First-principles data

## HfZrMnRh (F-43m, no. 216)
r²SCAN results
volume: 16.6 Å³ per atom

## NaPbTaO5 (C2/c)
r²SCAN results
DOS effective mass m_d* of the conduction band: 0.37 m0
effective DOS N_c (T = 300 K): 5.7e+18 cm⁻³
energy separation to the next conduction band: 1.66 eV
m_h*: 3.1 m0
valence-band density-of-states effective mass: 5.0 m0
effective valence band density of states (300 K): 2.8e+20 cm⁻³

## ErBiI₆ (C2, no. 5)
r²SCAN+rVV10 results
effective mass of electrons at an angle of 3° to [101]: 0.58 m0
m_e* along b: 3.0 m0
effective mass of electrons at an angle of 3° to [10−1]: 3.2 m0

## ZrCo4Pt (F-43m)
r²SCAN results
plasma frequency ω_p: 3.43 eV
root-mean-square Fermi velocity: 2.28 ×10⁵ m/s
ρ_0 × λ: 13.1 ×10⁻¹⁶ Ω m²
current spin polarization: 62 %

## Sr₄AgZn (P4/mmm, no. 123)
r²SCAN results
elastic shear modulus: 10.6 GPa
elastic modulus (E): 26.6 GPa
Poisson coefficient: 0.26
theoretical density: 3.85 g/cm³
modulus of hydrostatic compression: 18.0 GPa
universal elastic anisotropy index: 0.15

## Ag₃TcI₂Cl₆ (C2/m, no. 12)
r²SCAN+rVV10 results
magnetic moment: 0.17 Bohr magnetons per atom

## ordered Cu₃Sn₀.₅Ge₀.₅ (P-6m2, no. 187)
r²SCAN results
ΔE_f: 0.04 eV per atom

## SrMgPdCu (R3m, no. 160)
r²SCAN results
Mg quadrupolar coupling constant C_Q (absolute value): 12.7 MHz
highest pure quadrupole resonance frequency of magnesium: 3.81 MHz
V_zz(Pd): 5.14 ×10²¹ V/m²
EFG asymmetry parameter η at the Pd site: 0.00
Pd quadrupolar coupling constant C_Q (absolute value): 82.0 MHz
highest pure quadrupole resonance frequency of palladium: 24.6 MHz